First-principles data

We ran r2SCAN on the complex formed by a missing O atom and a Hf atom occupying a Si lattice site in alpha-quartz silica in P3$_2$21, trigonal (charge 0, atom: O with 1 Si at 1.61 Å and 1 Hf at 1.90 Å, 1.9 Å from the defect) (remark: the vacancy's electrons may be shared out unevenly) and found that its ground-state Bader charge of O is -1.41 e and its change in O Bader charge relative to the perfect crystal is 0.21 e. We ran r²SCAN on r²SCAN+rVV10 geometries on a surface O atom (bonded to Ga and In; accepting an H bond from N; 1.2 Å below the adsorbate-free surface's top heavy atom) beside reacted Sn(NMe2)4 (turned into C8H25N4Sn (with H from the slab, on Ga and O)) on amorphous InGaZnO$_4$ with a surface OH density of 6.9 nm⁻² (at a coverage of 0.86/nm²) (remark: one small patch, and a learned potential made the glass; the surface is metastable, as it has a lower form; other products may be lower) and found that its Bader charge on O in the ground state is -1.27 e and its O Bader charge (core-hole state, incl. hole charge) is -0.77 e. When a surface O atom (bonded to 3 Hf, and to Si of the adsorbate; 1.2 Å below the adsorbate-free surface's top heavy atom) beside intact adsorbed Si(OEt)4 on hydroxylated monoclinic HfO$_2$($\bar{1}$11) surface (2.3 terminal OH/nm², 2.3 bridging OH/nm²) (at a coverage of 0.76/nm²) is calculated with r²SCAN on r²SCAN+rVV10 geometries, the Bader charge on O in the ground state is -1.44 e and the O Bader charge (core-hole state, incl. hole charge) is -0.87 e. When a C atom occupying an O lattice site in monoclinic ordered Hf$_{0.5}$Zr$_{0.5}$O$_2$ in Pc, monoclinic (polar orthorhombic phase, alternating Hf/Zr (001) layers, charge state -2, O site coordinated by 2 Hf (2.12–2.24 Å) and 2 Zr (2.15–2.26 Å)) is calculated with r2SCAN, the net Bader charge of one oxygen atom located 3.3 Å from the centre of the defect is -1.33 e, the net Bader charge of one oxygen atom located 3.4 Å from the centre of the defect is -1.33 e, the mean Bader charge per atom for 2 O atoms lying 3.6 Å from the defect center is -1.34 e, the net Bader charge of one oxygen atom located 3.7 Å from the centre of the defect is -1.33 e, the net Bader charge of one oxygen atom located 4.2 Å from the centre of the defect is -1.33 e and the net Bader charge of one oxygen atom located 4.3 Å from the centre of the defect is -1.32 e. When a surface O atom (bonded to H and 2 Zn; accepting an H bond from O; 0.2 Å above the adsorbate-free surface's top heavy atom) beside the adsorbed product of the step O-H* + GaMe3 → O-GaMe2* + CH4 on hydroxylated wurtzite ZnO(0001) with a bridging OH density of 5.6 × 10¹⁴ cm⁻² (at a coverage of 0.92/nm²) is calculated with r²SCAN on r²SCAN+rVV10 geometries (remark: the slab has an unscreened polarization field; the product may have lower forms), the Bader charge on O in the ground state is -1.29 e and the O Bader charge (core-hole state, incl. hole charge) is -0.80 e. We ran r2SCAN on Nb on In's site in bixbyite In2O3 in Ia-3 (charge +2, on the In site with 6 O at 2.13 to 2.23 Å) and found that its mean Bader charge per atom for 2 O atoms lying 1.9 Å from the defect center is -1.25 e, its mean Bader charge per atom for 2 O atoms lying 2.0 Å from the defect center is -1.25 e, its mean Bader charge per atom for 2 O atoms lying 2.2 Å from the defect center is -1.29 e, its mean Bader charge per atom for 6 In atoms lying 3.4 Å from the defect center is 1.94 e, its mean Bader charge per atom for 2 O atoms lying 3.8 Å from the defect center is -1.28 e and its net Bader charge of one indium atom located 3.8 Å from the centre of the defect is 1.95 e. We ran r²SCAN on r²SCAN+rVV10 geometries on an O atom (in C2H3O2; bonded to C, and to Zr of the surface) of reacted acetic acid (split into C2H3O2 (on Zr) and H (on O)) on hydroxylated monoclinic ZrO2(-111), with 4.5 bridging OH per nm² (coverage 0.75 per nm²) (remark: other products may be lower) and found that its Bader charge on O in the ground state is -1.29 e, its O Bader charge (core-hole state, incl. hole charge) is -0.75 e and its screening electrons gained by the adsorbate with the core hole (Bader count, which overstates charge transfer) is 0.21. We ran r²SCAN on r²SCAN+rVV10 geometries on an O atom (bonded to C, and to Al of the surface) of intact adsorbed acetic acid on clean (0001) face of Al$_2$O$_3$ in the alpha phase (at a coverage of 0.73/nm²) (remark: at best metastable, as a reacted form is lower) and found that its Bader charge on O in the ground state is -1.32 e. We ran r²SCAN on r²SCAN+rVV10 geometries on a surface O atom (bonded to 3 Ti; accepting an H bond from N; 0.1 Å below the adsorbate-free surface's top heavy atom) beside intact adsorbed NMe3 on (111) face of TiN with a full O adlayer, one-third H-capped, occupying the positions of the missing next N layer (at a coverage of 1.08/nm²) (remark: an idealized termination) and found that its Bader charge on O in the ground state is -1.29 e. We ran r²SCAN on r²SCAN+rVV10 geometries on a surface O atom (bonded to H and Ga, and to Hf of the adsorbate; 0.3 Å below the adsorbate-free surface's top heavy atom) beside the adsorbed product of the step O-H* + Hf(NMe2)4 → O-Hf(NMe2)3* + HNMe2 on hydroxylated β-Ga2O3(010), with 5.8 terminal OH and 5.8 bridging OH per nm² (coverage 0.73 per nm²) (remark: the product may have lower forms) and found that its Bader charge on O in the ground state is -1.29 e and its O Bader charge (core-hole state, incl. hole charge) is -0.82 e. We ran r²SCAN on r²SCAN+rVV10 geometries on an O atom (in OH; bonded to H, and to Si of the surface; donating an H bond to N) of reacted acetic acid (split into C2H3O (on N and Si) and OH (on Si)) on bare (0001) β-Si$_3$N$_4$ (at a coverage of 0.67/nm²) (remark: the surface is metastable, as it has a lower form; other products may be lower) and found that its Bader charge on O in the ground state is -1.49 e, its O Bader charge (core-hole state, incl. hole charge) is -0.87 e and its screening electrons gained by the adsorbate with the core hole (Bader count, which overstates charge transfer) is 0.23. When a surface O atom (bonded to 2 La, and to Hf of the adsorbate; 0.9 Å above the adsorbate-free surface's top heavy atom) beside the adsorbed product of the step HfCl4 → HfCl3* + Cl* on clean hexagonal La$_2$O$_3$(0001) (at a coverage of 0.83/nm²) is calculated with r²SCAN on r²SCAN+rVV10 geometries (remark: the product may have lower forms; a little less sure, as it converged slowly), the O Bader charge (core-hole state, incl. hole charge) is -0.78 e. We ran r2SCAN on an O atom (bonded to 4 Al at 1.77 to 2.22 Å; 5.4 Å into the amorphous Al2O3 from the electrode's outer plane) in a stack of sandwich of non-crystalline Al$_2$O$_3$ between tungsten (110) slabs enriched in oxygen by 6.2 atoms per nm² (remark: one small model of the interface; the stack has a lower, rebuilt form) and found that its Bader charge on O in the ground state is -1.72 e and its number of electrons gained by the core-ionized atom in bands within ~1 eV of E$_F$ is 0.00. When an O atom (bonded to 3 Ta at 2.02 to 2.17 Å; 5.1 Å into the amorphous Ta2O5 from the electrode's outer plane) in a stack of amorphous Ta$_2$O$_5$ film with TiN(001) top and bottom electrodes is calculated with r2SCAN (remark: one small model of the interface), the Bader charge on O in the ground state is -1.28 e. We ran r2SCAN on an O atom (bonded to 1 Hf at 1.94 Å and 1 Zr at 2.11 Å with an angle of 152°; 4.1 Å into the orthorhombic Hf0.5Zr0.5O2 from the electrode's outer plane that the polarization points away from) in a stack of orthorhombic Hf$_{0.5}$Zr$_{0.5}$O$_2$ capacitor with W(001) electrodes (remark: one small model of the interface) and found that its Bader charge on O in the ground state is -1.29 e and its number of electrons gained by the core-ionized atom in bands within ~1 eV of E$_F$ is -0.02.